Computed values

According to harmonic transition-state theory on optB88-vdW//rev-vdW-DF2, the NH(a) → H(a) + N(a) dissociation step on the Ru(10-11) facet (remark: the same calculation in rev-vdW-DF2 missed its lab check on barriers) has a log10(kf/s⁻¹) at 200 °C of 1.4, a log10(kf/s⁻¹) at 300 °C of 3.5, a log10(kf/s⁻¹) at 400 °C of 5.0 and a log10 of the reverse rate coefficient in s⁻¹ per surface site at 300 °C, for unit coverages of the reacting species of 2.4.
At the harmonic transition-state theory on optB88-vdW//rev-vdW-DF2 level, the reaction BHBr* → BH* + Br* on Mo(110) (remark: the same calculation in rev-vdW-DF2 missed its lab check on barriers) shows a log10(kf/s⁻¹) at 200 °C of 11.2, a log10(kf/s⁻¹) at 300 °C of 11.4, a log10(kf/s⁻¹) at 400 °C of 11.5 and a log10 of the reverse rate coefficient in s⁻¹ per surface site at 300 °C, for unit coverages of the reacting species of 3.5.